Simulation summary

* ordered In0.25Al0.75P0.5Sb0.5(11-20) slab [P3m1], thickness t = 10.4 Å: SCAN+rVV10 ionization energy 5.2 eV